## C₄H₄CuO₆ (space group P2₁2₁2)
r²SCAN+rVV10 results
effective density of valence states at 300 K: 2e+20 per cm³
distance to the next valence band of its spin: 0.00 eV
distance to the valence top of the other spin: 0.43 eV

## RbLiPuCl₆ (rubidium lithium plutonium chloride) (space group P3̄1c)
r²SCAN+rVV10 results
effective density of valence states at 300 K: 4.9e+20 per cm³
distance to the next valence band of its spin: 0.00 eV
distance to the valence top of the other spin: 0.76 eV

## Li₂Tl₂PuS₄ (lithium thallium plutonium sulfide) (space group C2/m)
DFT-r2SCAN results
effective density of valence states at 300 K: 2e+19 per cm³
distance to the next valence band of its spin: 0.19 eV
distance to the valence top of the other spin: 0.29 eV

## Ba₃UZr₂O₉ (barium uranium zirconium oxide) (space group P3̄m1)
r²SCAN+U results
effective density of valence states at 300 K: 1.4e+20 per cm³
distance to the next valence band of its spin: 0.39 eV

## BaU2N4 (space group Fd-3m)
DFT-r2SCAN results
effective density of valence states at 300 K: 1.1e+21 per cm³
distance to the next valence band of its spin: 0.00 eV
distance to the valence top of the other spin: 1.54 eV

## MgMnBr₆ (magnesium manganese bromide) (space group P3̄1m)
r²SCAN+U+rVV10 results
effective density of valence states at 300 K: 7.7e+19 per cm³
distance to the next valence band of its spin: 0.48 eV
distance to the valence top of the other spin: 0.04 eV

## Rb₂PaU₂S₆ (rubidium protactinium uranium sulfide) (space group C2/m)
r²SCAN+rVV10 results
effective density of valence states at 300 K: 8.4e+20 per cm³
distance to the next valence band of its spin: 0.00 eV
distance to the valence top of the other spin: 2.68 eV

## NaV(SO₄)₂ (space group R3̄)
r²SCAN+U results
effective density of valence states at 300 K: 6.5e+20 per cm³
distance to the next valence band of its spin: 0.12 eV
distance to the valence top of the other spin: 1.45 eV

## CsSrMnBr5 (space group C2/c)
r²SCAN+U+rVV10 results
effective density of valence states at 300 K: 4.1e+19 per cm³
distance to the next valence band of its spin: 0.03 eV
distance to the valence top of the other spin: 0.43 eV

## Co₆OF₁₁ (space group Amm2)
r²SCAN+U results
effective density of valence states at 300 K: 3.5e+20 per cm³
distance to the next valence band of its spin: 0.12 eV
distance to the valence top of the other spin: 0.15 eV

## RbGdF₄ (rubidium gadolinium fluoride) (space group P4/mmm)
DFT-r2SCAN results
effective density of valence states at 300 K: 1.4e+20 per cm³
distance to the next valence band of its spin: 0.24 eV
distance to the valence top of the other spin: 0.25 eV

## YCrNpO₆ (yttrium chromium neptunium oxide) (space group P3̄1c)
DFT-r2SCAN results
effective density of valence states at 300 K: 1.3e+20 per cm³
distance to the next valence band of its spin: 0.00 eV
distance to the valence top of the other spin: 1.27 eV

## Cs2Ce2US6 (space group C2/m)
r²SCAN+rVV10 results
effective density of valence states at 300 K: 1.1e+21 per cm³
distance to the next valence band of its spin: 0.00 eV
distance to the valence top of the other spin: 2.06 eV

## Mg₂CrWO₆ (magnesium chromium tungsten oxide) (space group P2₁/c)
r²SCAN+U results
effective density of valence states at 300 K: 4.5e+19 per cm³
distance to the next valence band of its spin: 0.10 eV
distance to the valence top of the other spin: 2.41 eV

## Ba₃PuSe₇ (barium plutonium selenide) (space group Imm2)
r²SCAN+rVV10 results
effective density of valence states at 300 K: 2.1e+19 per cm³
distance to the next valence band of its spin: 0.10 eV
distance to the valence top of the other spin: 0.18 eV

## CdInVCl₆ (cadmium indium vanadium chloride) (space group C2)
r²SCAN+U+rVV10 results
effective density of valence states at 300 K: 2.1e+19 per cm³
distance to the next valence band of its spin: 0.80 eV
distance to the valence top of the other spin: 0.03 eV